DFT results

low-density amorphous InGaZnO$_4$ (4.75 g/cm³), O atom (bonded to 2 In and 2 Zn; 3.46 Å from the defect) at interstitial H (charge +1; as a hydroxyl; nearest metals Zn at 2.4 Å, Ga at 2.5 Å, Ga at 2.6 Å, In at 2.8 Å and In at 3.0 Å) / r²SCAN (remark: such values missed their lab check; a learned potential made the glass; includes a lasting rearrangement of the glass) / ¹⁷O quadrupolar coupling constant C_Q 2.18 MHz / EFG asymmetry parameter η 0.73